Calculated properties

We ran r²SCAN on Pd3Ag2Hg2 (space group C2/c) (remark: doubtful: the cell and its end members may not have kept one structure) and found that its energy relative to the composition-weighted average of Pd3Ag4 and Pd3Hg4 in their Immm forms is -38.06 meV atom⁻¹.
We ran WC on Hg3AgPd3 (space group C2/m, no. 12) (remark: doubtful: it includes the strain energy of another functional's geometry) and found that its energy relative to the composition-weighted average of Pd3Ag4 and Pd3Hg4 in their Immm forms is -78.70 meV atom⁻¹.